Computed values

A neutral boron antisite on the platinum site (12-fold site) in LaPt3B in Pm, No. 6 (30-site supercell) was studied in DFT-HSE06, where its electronic DOS in a window of about ±0.4 eV centered on the Fermi energy equals 0.239 states/eV per atom.